Computed values

| Formula | Space group | Case | Theory | Remark | Energy of formation [eV] |
|---|---|---|---|---|---|
| Zn<sub>4</sub>SSe<sub>2</sub>Te | I-4, No. 82 | neutral selenium vacancy (site 1 of 2), 32-atom cell, from the pure elements | PBEsol | - | 3.63 |
| NaAuS<sub>2</sub>O<sub>8</sub> | P2<sub>1</sub>/c, No. 14 | neutral sulfur antisite on the gold site, 48-atom cell, from the pure elements | PBEsol | - | 0.73 |
| Al<sub>5</sub>As<sub>2</sub>Sb<sub>3</sub> | R3m, No. 160 | neutral aluminum vacancy (site 5 of 5), 40-atom cell, from the pure elements | AM05 | doubtful: it includes the strain energy of another functional's geometry | 2.35 |
| ZrSn<sub>2</sub>Se<sub>6</sub> | P-3m1, No. 164 | neutral zirconium vacancy, 36-atom cell, from the pure elements | HSE06+D3(BJ) | doubtful: it includes the strain energy of another functional's geometry | 7.94 |
| Ga<sub>6</sub>Ge<sub>5</sub> | R-3c, No. 167 | neutral gallium self-interstitial, 44-atom cell, Ga-rich | HSE06 | doubtful: it includes the strain energy of another functional's geometry | 2.22 |
| Cs2GeSe4 | P-1 | neutral Cs vacancy (site 2 of 2), 28-atom cell, from the pure elements | r2SCAN | - | 3.95 |
| BaMnRhP2 | I-4m2 | neutral P-on-Mn antisite, 25-atom cell, from the pure elements | r2SCAN | doubtful: it includes the strain energy of another functional's geometry | 2.04 |
| Sn<sub>3</sub>SiGe<sub>4</sub> | Amm2, No. 38 | neutral tin vacancy (next to 2 Ge, 1 Si and 1 Sn), 32-atom cell, from the pure elements | LDA | doubtful: it includes the strain energy of another functional's geometry | 2.48 |